Task: estimate the HSE06 result for SrAg4Sb4 [I4/m].
Answer: DOS within ~0.2 eV of EF 0.209 states/eV per atom

Q: What does r²SCAN give for La3PbRu [Pm-3m]?
A: The Hill-averaged Poisson ratio is 0.287, the polycrystalline longitudinal elastic wave velocity vl is 3.485 km/s, the aggregate shear-wave velocity VS is 1.905 km/s and the θD^el is 198.3 K.

Task: estimate the r²SCAN result for CoLi2Mn [P4/mmm] (remark: doubtful; without LO-TO splitting).
Answer: highest-frequency Γ mode without LO–TO splitting 464 cm^-1

Task: estimate the MACE-MPA-0 (machine-learned potential) result for FeGeTi [P63/mmc].
Answer: bulk elastic modulus 155 GPa

Task: estimate the r²SCAN result for Br2Li5N [Immm] (-1.5% biaxial strain in the (001) plane).
Answer: average volume per atom 16.7 Å³/atom

Task: estimate the HSE06 result for MnTa2 [I4/mmm].
Answer: lowest zone-center optical phonon frequency (negative if imaginary) 149.8 cm^-1

Q: What does r2SCAN+rVV10 give for BeSe [P-3m1]?
A: The average volume per atom is 18.5 Å³/atom.

Q: What does revTPSS give for HfO8Sn3 [C2/m]?
A: The effective mass of electrons is 0.27 m0.

Q: What does optB88-vdW give for Al4Cu2Fe [R3m]?
A: The calculated Eg is 0.00 eV.

Q: What does PBEsol give for CoGeRhTi [R3m] (-0.8% biaxial strain in the (0001) plane)?
A: The average volume per atom is 13.0 Å³/atom.

Task: estimate the SevenNet-0 (machine-learned potential) result for Al2C2CrTi3 [P3m1] (remark: without LO-TO splitting).
Answer: highest-frequency Γ mode without LO–TO splitting 559 cm^-1

Task: estimate the PBE0-1/3 result for NaCaLuF6 [P3].
Answer: calculated Eg^dir 11.55 eV